First-principles data

With optB88-vdW//r²SCAN+rVV10, we obtain for the reaction C2H5S* + H2 → EtSH + H* at a full inhibitor layer of ethanethiol (bound by EtSH → C2H5S* + ½ H2; 6.1 per nm²) on bare W(110) (1.48 nm² cell) (remark: r2SCAN+rVV10 missed its lab check on layers' densities and losses) an overall energy change of reaction from isolated reactants to isolated products of 1.62 eV.

With HSE06-D3(BJ)//r²SCAN+rVV10, we obtain for the reaction Ru(PhEt)* + H2 → Ru(PhEt)(H2) (which leaves the surface, with the co-reactant's H-H bond parted) on amorphous Si3N4 with 4.3 NH2 and 4.3 NH per nm², carrying the product of Ru(PhEt)(Et-chd) → Ru(PhEt)* + Et-chd (1.16 nm² supercell) (remark: not checked against measurements; its edge-sharing tetrahedra may be unusually reactive; one patch of a glass that a learned potential made; the precursor's own reaction is doubtful; the reference surface relaxed to a lower form; the slab has a lower form; the surface rearranged as it relaxed) a reaction energy before product desorption, relative to the separated reactants of -0.31 eV.

Calculations on the reaction HfCp(NMe2)3 → Hf(NMe2)3* + C5H5* (HfCp(NMe2)3 = (cyclopentadienyl)tris(dimethylamido)hafnium) on clean (100) surface of copper (1.01 nm² supercell) with optB88-vdW//r²SCAN+rVV10 (remark: not checked against measurements) yield a reaction energy before product desorption, relative to the separated reactants of -1.79 eV.

Calculations on the reaction AlH3(NMe3) → AlH3* + NMe3* (AlH3(NMe3) = trihydrido(trimethylamine)aluminium) on clean TiN(100) (1.16 nm² supercell) with optB88-vdW//r²SCAN+rVV10 (remark: not checked against measurements) yield a reaction energy before product desorption, relative to the separated reactants of -2.19 eV.

Calculations on the reaction MoCl5 → MoCl4* + Cl* on amorphous HfO2 with 6.7 F per nm² (1.19 nm² cell) with r²SCAN+rVV10 (remark: not checked against measurements; one patch of a glass that a learned potential made; the slab has a lower form) yield a ΔE<sub>rxn</sub> (separated reactants → adsorbed products, surface annealed) of -2.21 eV.

With optB88-vdW//r²SCAN+rVV10, we obtain for the reaction AlCl3 → AlCl* + Cl* + Cl* (in which further bonds part too) on clean (110) surface of molybdenum (1.12 nm² supercell) (remark: not checked against measurements; other bonds change too) a reaction energy before product desorption, relative to the separated reactants of -3.43 eV.

Calculations on the reaction RuH(PhEt)* + H2 → RuH(H2)* + PhEt on Si(100)-(2×1), with one H on each dimer atom, carrying the product of Ru(PhEt)(Et-chd) → Ru(PhEt)* + Et-chd (1.18 nm² cell) with ωB97M-V//r²SCAN+rVV10 (remark: not checked against measurements; the precursor's own reaction is doubtful) yield an overall energy change of reaction from isolated reactants to isolated products of 2.06 eV.

Calculations on the reaction Mo(PhEt)2 → Mo(PhEt)* + PhEt (Mo(PhEt)2 = bis(ethylbenzene)molybdenum) on 4H-SiC(0001) surface with each outermost Si atom capped by a single H (0.98 nm² supercell) with rev-vdW-DF2//r²SCAN+rVV10 (remark: not checked against measurements; a structure isn't fully relaxed; on the hexagonally stacked one of this polytype's two terraces) yield an overall energy change of reaction from isolated reactants to isolated products of 0.47 eV.

With rev-vdW-DF2//r²SCAN+rVV10, we obtain for the reaction SiH(NMe2)3 → Si(NMe2)3* + H* (SiH(NMe2)3 = tris(dimethylamino)silane) at a full inhibitor layer of butanethiol (bound by BuSH → C4H9S* + ½ H2; 5.7 per nm²), less one molecule per cell, on bare Ru(0001) (1.57 nm² cell) (remark: not checked against measurements) a reaction energy before product desorption, relative to the separated reactants of 1.73 eV.

With optB88-vdW//r²SCAN+rVV10, we obtain for the reaction F* + HfCl4 → Cl* + HfFCl3 at a full inhibitor layer of (dimethylamino)trimethylsilane (bound by SiMe3(NMe2) → SiMe3(NMe2)*; 0.9 per nm²) on a-Al<sub>2</sub>O<sub>3</sub> surface covered with fluorine at 7.2 atoms/nm² (1.11 nm² supercell) (remark: not checked against measurements; one patch of a glass that a learned potential made; the slab has a lower form) a reaction energy before product desorption, relative to the separated reactants of -1.37 eV and an overall energy change of reaction from isolated reactants to isolated products of 0.01 eV.

With optB88-vdW//r²SCAN+rVV10, we obtain for the reaction C5H13O2Si* + H2O → C5H14O3Si + H* at a full inhibitor layer of trimethoxy(propyl)silane (bound by Si(nPr)(OMe)3 → SiC5H13O2* + CH3O*; 1.3 per nm²) on bare C54-TiSi2(001) (1.57 nm² cell) (remark: r2SCAN+rVV10 missed its lab check on layers' densities and losses; other bonds change too; the slab has a lower form) a reaction energy before product desorption, relative to the separated reactants of -0.81 eV, an overall energy change of reaction from isolated reactants to isolated products of 0.93 eV and a product desorption energy of 1.74 eV.

With r²SCAN+rVV10, we obtain for the reaction Hf(OiPr)4 → C12H27HfO4* + H* (by C-H scission, on the surface's metal atoms; Hf(OiPr)4 = tetraisopropoxohafnium) on bare c-TaN(100) (distorted) (1.54 nm² supercell) (remark: not checked against measurements; a structure isn't fully relaxed; the ideal slab's distortion is peculiar to this cell) a reaction energy before product desorption, relative to the separated reactants of -5.44 eV.

With rev-vdW-DF2//r²SCAN+rVV10, we obtain for the reaction Hf(NEtMe)4 → Hf(NEtMe)3* + NEtMe* (Hf(NEtMe)4 = tetrakis(ethylmethylamido)hafnium) on bare Co(0001) (1.47 nm² cell) (remark: not checked against measurements) a ΔE<sub>rxn</sub> (separated reactants → adsorbed products, surface annealed) of -2.57 eV.

Calculations on the reaction C3H9Si* + H2O → C3H10OSi + H* at a full inhibitor layer of (dimethylamino)trimethylsilane (bound by SiMe3(NMe2) + H* → SiC3H9* + C2H7N; 2.8 per nm²) on native oxide of Co metal (wurtzite CoO(0001) model, 5.7 bridging OH groups per nm²) (1.40 nm² supercell) with r²SCAN+rVV10 (remark: this method missed its lab check on layers' densities and losses) yield a reaction energy before product desorption, relative to the separated reactants of -0.07 eV, an overall energy change of reaction from isolated reactants to isolated products of 0.70 eV and a product desorption energy of 0.77 eV.

Calculations on the reaction MoCl5 → MoCl4(Cl)* + Cl* (in which the surface's Si-Cl bond parts, with what it took from the surface in brackets) on α-cristobalite SiO2(101) with 4.9 Cl per nm² (1.63 nm² cell) with HSE06-D3(BJ)//r²SCAN+rVV10 (remark: not checked against measurements) yield a reaction energy before product desorption, relative to the separated reactants of -0.54 eV.

Calculations on the reaction Hf(NMe2)4 → Hf(NMe2)3* + NMe2* (Hf(NMe2)4 = tetrakis(dimethylamido)hafnium) at a full inhibitor layer of butanethiol (bound by BuSH → C4H9S* + H*; 3.6 per nm²), less one molecule per cell, on CoSi<sub>2</sub>(111) (bare, Si-Co-Si termination) (1.10 nm² supercell) with optB88-vdW//r²SCAN+rVV10 (remark: not checked against measurements) yield a reaction energy before product desorption, relative to the separated reactants of 0.23 eV.